Crystal & Symmetry & System & Functional & Theoretical band-gap energy [eV] \\
\hline
ZnCu$_2$Au & No. 139 & - & PBEsol+D3 & 0.00 \\
Fe$_2$La$_2$O$_3$S$_2$ & No. 139 & (100) facet, 3.9 Å film & HSE06 & 2.10 \\
Zn$_2$Zr$_3$O & No. 213 & (001) facet, 3.6 Å film & optPBE-vdW & 0.00 \\
Pd$_2$ZrMg & No. 123 & - & r2SCAN & 0.00 \\
HgAgRbTe$_2$ & No. 12 & (100) facet, 20.6 Å film & HSE06 & 1.05 \\
HfTiTe4 & P2/m & sheet, 3 layers & HSE06+D3(BJ) & 0.00 \\
LiAgSb2O4 & Pm & - & PBEsol+D3(BJ) & 2.02 \\
Sn$_6$Au$_2$Mn & No. 71 & (001) facet, 21.4 Å film & optB86b-vdW & 0.00 \\
Cu$_3$TlSe$_2$ & No. 12 & (110) facet, 11.1 Å film & PBEsol & 0.58 \\
Pb$_2$MgSSe$_2$ & No. 156 & (11$\bar{2}$0) facet, 8.2 Å film & SCAN+rVV10 & 1.85 \\
Cu$_3$Ni$_4$Ti & No. 139 & (100) facet, 5.5 Å film & HSE06 & 0.00 \\
ordered Hf$_{0.5}$Zr$_{2.5}$In$_2$ & No. 123 & - & HISS & 0.00 \\